DFT results

According to r2SCAN+rVV10 on rescaled rev-vdW-DF2 geometries, subsurface interstitial N under the stepped Ir(211) surface (the most weakly bound atom of an adsorbed layer of 9.6 N atoms/nm² (7 per cell), with the others left on the surface, most stable site up to 2.15 Å deep) (remark: the same calculation in rev-vdW-DF2 missed its lab check on pure metals; reference state: metastable, as a structure with two adatoms bonded lies lower) has a ΔE vs. N(ads) of 1.08 eV.